Task: estimate the r2SCAN+rVV10 result for C5H5CuN3O5 (Pnma, No. 62).
Answer: mh* (∥ a) 19 m_e and b-axis hole effective mass 28 m_e

Q: What does DFT (r2SCAN) give for CaBi2O3(TeO3) (R3)?
A: The in-plane (ab) hole effective mass is 0.89 m_e and the m*h,∥c is 3.2 m_e.